rVV10 gives MgInF5 (C2/c) a calculated widest gap near the Fermi level of 4.513 eV and a calculated gap between filled and empty levels of 4.513 eV.
DFT-PBEsol gives the (110) surface of Au8Ag (I4/mmm) (18.3 Å film) (remark: doubtful) a density of states within about 0.2 eV of the Fermi level of 0.255 states/eV per atom.
HLE17 predicts that a neutral magnesium vacancy (VMg) in MgK₂C₂O₆ (#166) (cell size N_atoms = 44) has a net spin moment of the cell of 2.003 μB and a largest spin moment on one atom of 0.117 μB.
AM05 predicts that the Ta-Al-Rh compound Ta₂AlRh₅ (#42) (two solute atoms near each other) (remark: doubtful: it includes the strain energy of another functional's geometry) has an interaction energy of the pair (negative for attraction) of 0.654 eV.
DFT-PBEsol gives ordered In₀.₂Al₀.₈P₀.₄As₀.₆ (#8) (remark: doubtful) an electron effective mass of 0.32 electron masses.
PET-OMat-S (machine-learned potential) predicts that the Cr-Pt-Au compound Cr₃PtAu₄ (#65) (remark: not the ground state) has a bulk modulus of 134 GPa.
DFT-HSE06 predicts that the (110) surface of Ta-Nb-Co compound TaNbCo (#69) (6.4 Å thick film) (remark: doubtful: it includes the strain energy of another functional's geometry) has a surface energy of 2.95 J/m².
DFT-HSE06 predicts that ordered Ga₀.₈₇₅Al₀.₁₂₅P₀.₅As₀.₅ (#160) has a calculated widest gap near the Fermi level of 2.052 eV and a calculated gap between filled and empty levels of 2.052 eV.
HSEsol predicts that an ordered LaP₀.₂Sb₀.₈(100) slab (#139) (9.0 Å thick film) has an electron affinity of 3.53 eV.
DFT-PBEsol gives W substituting for Mo in VMoSb4 (Cm) (1 in 6) a substitution energy of 0.68 eV.
DFT-PBEsol gives a RbPS₃(110) slab (#71) (5.4 Å thick film) a calculated band gap of 2.00 eV.
DFT-r2SCAN gives the Ba-Zn-Cd compound Ba₅Zn₄Cd₂ (#38) a density of states within about 0.4 eV of the Fermi level of 0.821 states/eV per atom and an energy of mixing from Ba5Zn6 and Ba5Cd6 in the P-6m2 structure of -4.446 meV/atom.
BEEF-vdW gives the (101) surface of Au3AgCu2 (P4/mmm) (10.9 Å film) a density of states within about 0.2 eV of the Fermi level of 0.303 states/eV per atom.
DFT-PBEsol predicts that a Cd₂Cs₂SPo₂(010) slab (#12) (7.1 Å thick film) has an electron affinity of 2.94 eV.
r²SCAN+rVV10 predicts that a Ba₃GeO(100) slab (#62) (11.3 Å thick film) has an electron affinity of 1.75 eV.
DFT (LDA) gives a Pb₃Se₂Te(110) slab (#10) (3.8 Å thick film) a calculated smallest direct gap of 0.229 eV.
DFT-HSE06 gives substitutional sulfur on the oxygen site (SO) (site 3 of 3) in WO₃ (tungsten(VI) oxide) (#19) (substituted fraction x = 1/24) a calculated widest gap near the Fermi level of 1.843 eV and a calculated gap between filled and empty levels of 1.843 eV. In the lab, undoped WO3 (P21/c) shows a band gap of 2.7 eV.
DFT-PBEsol gives a slab model of the (101) surface of Sr₂Sb₂Te (film thickness ~12 Å, plane indexed on the ordered lattice, Bi replacing the outermost Sb atoms) a mean distance to the nearest neighbour of 3.151 Å, a height between the outermost atoms of 10.93 Å and a distance from a replaced site to the nearest atom of the rest of the film of 2.994 Å.
vdW-DF2 gives substitutional indium on the aluminum site (InAl) (site 2 of 2) in D022 tantalum trialuminide (#139) (substituted fraction x = 1/27) (remark: doubtful: it includes the strain energy of another functional's geometry) a substitution energy of 1.68 eV.
BLYP predicts that the (112̄0) surface of Mg-Au-Cu compound Mg₄Au₃Cu (#166) (11.4 Å thick film) (remark: doubtful: it includes the strain energy of another functional's geometry) has a surface energy of 0.72 J/m².
mBEEF gives Sb substituting for Te in Sc2GeTe (R-3m) (1 in 7) (remark: doubtful: it includes the strain energy of another functional's geometry) a substitution energy of 1.16 eV.
RS-DDH gives the lithium iron titanium oxide LiFeTi₂O₆ (#146) (remark: not the ground state) a calculated widest gap near the Fermi level of 3.268 eV, a calculated gap between filled and empty levels of 3.268 eV and a largest spin moment on one atom of 4.099 μB.
DFT-PBEsol predicts that NiAl (P-3m1) (remark: doubtful: a missing or small moment may come from starting with too little spin, or none) has a density of states within about 0.4 eV of the Fermi level of 1.133 states/eV per atom.
DFT-HSE06 predicts that a neutral sulfur-on-selenium antisite (SSe) (next to 1 Hg and 3 Zn) in ordered Hg₀.₂₅Zn₀.₇₅S₀.₂₅Se₀.₇₅ (#1) (32-site supercell, all Δμ = 0 relative to the elemental phases) has a formation energy of -0.05 eV.